Calculated properties

## Nb4Fe2NiPtSn4 [I-4, no. 82]
MACE-MPA-0 (machine-learned potential) results
C44: 70.63 GPa
VRH Poisson's ratio: 0.324
longitudinal wave speed cL in a polycrystal: 5.421 km/s
transverse elastic wave velocity in the polycrystal: 2.766 km/s
Debye temperature from elastic wave velocities: 350.1 K

## Ti3MoCu4 [R-3m]
EAM (force field) results
C44: 39.80 GPa
VRH Poisson's ratio: 0.341
longitudinal wave speed cL in a polycrystal: 5.212 km/s
transverse elastic wave velocity in the polycrystal: 2.559 km/s
Debye temperature from elastic wave velocities: 350.4 K

## Be2Mg3Se2Te3 [R3m, no. 160]
PET-OMat-S (machine-learned potential) results
C44: 14.86 GPa
VRH Poisson's ratio: 0.321
longitudinal wave speed cL in a polycrystal: 4.129 km/s
transverse elastic wave velocity in the polycrystal: 2.122 km/s
Debye temperature from elastic wave velocities: 236.2 K

## Co4Ag3 [I4/mmm]
SevenNet-l3i5 (machine-learned potential) results
C44: 50.36 GPa
VRH Poisson's ratio: 0.370
longitudinal wave speed cL in a polycrystal: 4.594 km/s
transverse elastic wave velocity in the polycrystal: 2.089 km/s
Debye temperature from elastic wave velocities: 290.4 K

## Al6N2P3As [P3m1, no. 156]
DFT-r2SCAN results
C44: 46.02 GPa
VRH Poisson's ratio: 0.292
hardness (Vickers, empirical estimate): 7.602 GPa
longitudinal wave speed cL in a polycrystal: 7.703 km/s
transverse elastic wave velocity in the polycrystal: 4.178 km/s
Debye temperature from elastic wave velocities: 538.1 K

## MnCd2 [P4/mmm, no. 123], constrained to the MnAl2 lattice
PET-OMat-S (machine-learned potential) results
C44: 119.3 GPa
VRH Poisson's ratio: 0.355
longitudinal wave speed cL in a polycrystal: 6.418 km/s
transverse elastic wave velocity in the polycrystal: 3.044 km/s
Debye temperature from elastic wave velocities: 404.6 K

## In3Al2N2Sb3 [R3m, no. 160]
MACE-MPA-0 (machine-learned potential) results
C44: 17.96 GPa
VRH Poisson's ratio: 0.371
longitudinal wave speed cL in a polycrystal: 3.829 km/s
transverse elastic wave velocity in the polycrystal: 1.736 km/s
Debye temperature from elastic wave velocities: 199.7 K

## Zn2OS [I-42d, no. 122]
PET-MAD-S 1.6 (machine-learned potential) results
C44: 61.35 GPa
VRH Poisson's ratio: 0.344
longitudinal wave speed cL in a polycrystal: 5.712 km/s
transverse elastic wave velocity in the polycrystal: 2.784 km/s
Debye temperature from elastic wave velocities: 375.9 K

## TiTcPdAl [F-43m, no. 216]
vdW-DF2 results
C44: 78.74 GPa
VRH Poisson's ratio: 0.289
longitudinal wave speed cL in a polycrystal: 5.998 km/s
transverse elastic wave velocity in the polycrystal: 3.266 km/s
Debye temperature from elastic wave velocities: 432.6 K

## HfCrIr6 [P4/mmm, no. 123]
SevenNet-l3i5 (machine-learned potential) results
C44: 177.9 GPa
VRH Poisson's ratio: 0.303
longitudinal wave speed cL in a polycrystal: 4.936 km/s
transverse elastic wave velocity in the polycrystal: 2.622 km/s
Debye temperature from elastic wave velocities: 355.7 K

## Ni2CuAl3 [P3m1, no. 156]
MACE-MPA-0 (machine-learned potential) results
C44: 48.51 GPa
VRH Poisson's ratio: 0.333
longitudinal wave speed cL in a polycrystal: 5.734 km/s
transverse elastic wave velocity in the polycrystal: 2.869 km/s
Debye temperature from elastic wave velocities: 406.2 K

## Ga3Al4P6Sb [R3m, no. 160]
PET-MAD-S 1.6 (machine-learned potential) results
C44: 39.51 GPa
VRH Poisson's ratio: 0.256
hardness (Vickers, empirical estimate): 6.570 GPa
longitudinal wave speed cL in a polycrystal: 6.208 km/s
transverse elastic wave velocity in the polycrystal: 3.553 km/s
Debye temperature from elastic wave velocities: 422.7 K

## MnCo3Pt2Ni2 [P-4m2, no. 115]
DFT-PBEsol results
C44: 142.0 GPa
VRH Poisson's ratio: 0.290
longitudinal wave speed cL in a polycrystal: 5.238 km/s
transverse elastic wave velocity in the polycrystal: 2.846 km/s
Debye temperature from elastic wave velocities: 413.3 K

## TaW6Mo [P4/mmm, no. 123]
EAM (force field) results
C44: 142.9 GPa
VRH Poisson's ratio: 0.290
longitudinal wave speed cL in a polycrystal: 5.150 km/s
transverse elastic wave velocity in the polycrystal: 2.799 km/s
Debye temperature from elastic wave velocities: 368.3 K

## Ba5Bi2OS [P4/mmm]
SevenNet-0+D3(BJ) (machine-learned potential) results
C44: 11.24 GPa
VRH Poisson's ratio: 0.315
longitudinal wave speed cL in a polycrystal: 2.967 km/s
transverse elastic wave velocity in the polycrystal: 1.542 km/s
Debye temperature from elastic wave velocities: 153.7 K

## MgSb2O6 (magnesium antimonate) [P-421m, no. 113]
DFT-PBEsol results
C44: 75.43 GPa
VRH Poisson's ratio: 0.288
longitudinal wave speed cL in a polycrystal: 6.788 km/s
transverse elastic wave velocity in the polycrystal: 3.706 km/s
Debye temperature from elastic wave velocities: 542.6 K